## thermal ALD of CuAl2 on Al-terminated θ-CuAl2(001) from [CuI]3, then Al(C2H5)3, doses: 10 Pa for 2 s then 100 Pa for 10 s, with 5 s purges
a mean-field microkinetic model on optB88-vdW//rev-vdW-DF2 (worse than guessing on published processes) results
remark: this model missed its lab check; growth may be false or begin too cold, as the functionals may put it too far downhill; growth from the precursor alone may be false; saturation is unsure, as dense layers rebuild the surface; unlimited, CVD-like growth from an endless supply of gas, off the film's composition, with solid C favoured; the amount may depend on the film's assumed reach; the cycles swing, perhaps falsely, and their mean is taken
net GPC (Al, 200 °C): 38 atoms/nm²
net GPC (Cu, 200 °C): 42 atoms/nm²